First-principles data

Q: What does r2SCAN meta-GGA give for the CoCuNi(110) surface in I4mm (film thickness 5.3 Å) (remark: doubtful: it includes the strain energy of another functional's geometry)?
A: The surface energy σ is 2.2 J/m2.

Q: What does DFT (PBEsol) give for the (010) surface of orthorhombic InS in Pnnm (16.0 Å film)?
A: The surface energy σ is 0.8 J/m2.

Q: What does r2SCAN meta-GGA give for the ordered PbS₀.₆Se₀.₄(010) surface in Immm (film thickness 12.2 Å)?
A: The surface energy σ is 0.2 J/m2.

Task: estimate the PBEsol+D3(BJ) result for the ordered Al₀.₇₅In₀.₂₅As₀.₂₅Sb₀.₇₅(11-20) surface in R3m (film thickness 8.7 Å) (remark: doubtful: it includes the strain energy of another functional's geometry).
Answer: surface energy σ 1.1 J/m2

Q: What does EAM (force field) give for the ordered W₀.₈Mo₀.₂(0001) surface in R-3m (film thickness 9.1 Å)?
A: The surface energy σ is 3.3 J/m2.

Q: What does PET-OMat-S (machine-learned potential) give for the (11-20) surface of ZrSiC2 in R3m (4.9 Å film)?
A: The surface energy σ is 1.4 J/m2.

Task: estimate the DFT (PBEsol) result for the (001) surface of delta′-Ti2N in I41/amd (8.8 Å film).
Answer: surface energy σ 2.1 J/m2

Q: What does DFT (PBE) give for the AgMg(10-10) surface in R-3m (film thickness 6.0 Å) (remark: doubtful: it includes the strain energy of another functional's geometry)?
A: The surface energy σ is 1.0 J/m2.

Q: What does rigid-ion Morse (force field) give for the O₂Sn(010) surface in Pbca (film thickness 14.5 Å)?
A: The surface energy σ is 2.3 J/m2.

Task: estimate the PET-OMAD-S (machine-learned potential) result for the CGe₃Si₃Sn(010) surface in Cm (film thickness 7.6 Å).
Answer: surface energy σ 1.1 J/m2

Q: What does PW91 give for the B1 AsIn(001) surface (film thickness 16.9 Å) (remark: doubtful)?
A: The surface energy σ is 0.4 J/m2.
In the lab, AsIn (F-43m) shows a surface energy of 0.43 J/m² (single crystal, (110) face, indentation).

Task: estimate the DFT-LDA result for the α-GaHO₂(010) surface (film thickness 6.0 Å) (remark: doubtful: it includes the strain energy of another functional's geometry).
Answer: surface energy σ 1.8 J/m2

Task: estimate the PBE+D3 result for the (010) surface of Mg2CdZnO4 in Amm2 (8.0 Å film) (remark: doubtful: it includes the strain energy of another functional's geometry).
Answer: surface energy σ 2.9 J/m2

Q: What does PET-OMAD-S (machine-learned potential) give for the (11-20) surface of δ-WN in P-6m2 (7.2 Å film)?
A: The surface energy σ is 1.9 J/m2.

Q: What does DFT (PBEsol) give for the Fe₅Ni(010) surface in Cmmm (film thickness 7.8 Å)?
A: The surface energy σ is 2.7 J/m2.

Q: What does rSCAN give for the C40 CrSi₂(0001) surface (film thickness 12.6 Å) (remark: doubtful: it includes the strain energy of another functional's geometry)?
A: The surface energy σ is 1.9 J/m2.

Q: What does DFT-LDA give for the Ga₂GeO₇Si(010) surface in Cm (film thickness 8.1 Å) (remark: doubtful: it includes the strain energy of another functional's geometry)?
A: The surface energy σ is 1.8 J/m2.

Task: estimate the revTPSS result for the (0001) surface plane of akimotoite (MgO₃Si) in R-3 (film thickness 9.1 Å) (remark: doubtful: it includes the strain energy of another functional's geometry).
Answer: surface energy σ 1.1 J/m2

Q: What does PBEsol+D3(BJ) give for the (11-20) surface of CdHgTe2 in P3m1 (9.2 Å film) (remark: doubtful: it includes the strain energy of another functional's geometry)?
A: The surface energy σ is 0.4 J/m2.

Task: estimate the PBEsol+D3(BJ) result for the orthorhombic O₃SnSr(001) surface in Pnma (film thickness 5.8 Å) (remark: doubtful: it includes the strain energy of another functional's geometry).
Answer: surface energy σ 1.4 J/m2

Q: What does DFT (PBE) give for the (11-20) surface plane of gray antimony (Sb) (film thickness 10.9 Å)?
A: The surface energy σ is 0.4 J/m2.

Q: What does BLYP+D3 give for the ordered Ga₀.₂Al₀.₈P(100) surface in I-4m2 (film thickness 7.8 Å) (remark: doubtful: it includes the strain energy of another functional's geometry)?
A: The surface energy σ is 1.1 J/m2.

Task: estimate the DFT (PBE) result for the (110) surface of SiGeC2 in P4/mmm (6.4 Å film).
Answer: surface energy σ 0.8 J/m2

Q: What does PET-OMAD-S (machine-learned potential) give for the MgO(110) surface in Fm-3m (film thickness 12.0 Å)?
A: The surface energy σ is 2.3 J/m2.
When MgO (Fm-3m) is measured, the mean surface energy is 1.2 J/m² (approximate).

Q: What does PET-OMat-S (machine-learned potential) give for the (11-20) surface of InGaBP3 in P3m1 (7.5 Å film)?
A: The surface energy σ is 0.3 J/m2.

Q: What does DFT (PBE) give for the Al₄GeO₈(001) surface in C2/m (film thickness 7.6 Å)?
A: The surface energy σ is 1.3 J/m2.

Q: What does PBE+D3 give for the chalcopyrite AgGaS₂(110) surface in I-42d (film thickness 8.2 Å) (remark: doubtful: it includes the strain energy of another functional's geometry)?
A: The surface energy σ is 0.7 J/m2.

Task: estimate the PW91 result for the L10 AgAu(101) surface in P4/mmm (film thickness 14.4 Å) (remark: doubtful: it includes the strain energy of another functional's geometry).
Answer: surface energy σ 0.7 J/m2

Task: estimate the DFT (PBE) result for the hexagonal La₂O₂S(11-20) surface (film thickness 6.1 Å).
Answer: surface energy σ 0.9 J/m2

Q: What does DFT (PBEsol) give for the (100) surface of rutile VO2 in P42/mnm (6.8 Å film)?
A: The surface energy σ is 0.8 J/m2.

Task: estimate the PET-MAD-S 1.6 (machine-learned potential) result for the (110) surface of zinc-blende BP in F-43m (9.6 Å film).
Answer: surface energy σ 2.1 J/m2

Task: estimate the revPBE result for the (0001) surface of alpha-Zr in P63/mmc (7.8 Å film).
Answer: surface energy σ 1.5 J/m2
Experimentally, Zr (α (hcp), P63/mmc) has a mean surface energy of 1.9 J/m².